{"compound": "actinium lanthanum thallium selenide (AcLaTl2Se4)", "space_group": "#10", "method": "LAK", "remark": "doubtful: it includes the strain energy of another functional's geometry", "ΔHf [eV/atom]": -1.68}
{"compound": "CdSnPAs", "space_group": "#24", "method": "N12", "average volume per atom [Å^3/atom]": 26.3}